Calculated properties

CF3C(O)CCOH/Ir(211) adsorption system
functional: rev-vdW-DF2
shortest interfacial O–Ir bond, adsorbate O to surface Ir: 2.20 Å
shortest interfacial C–Ir bond, adsorbate C to surface Ir: 2.07 Å
maximum O–C bond distance in the adsorbate: 1.36 Å
largest C-C bond length inside the adsorbate: 1.55 Å
intra-adsorbate C–F bond length: 1.35 Å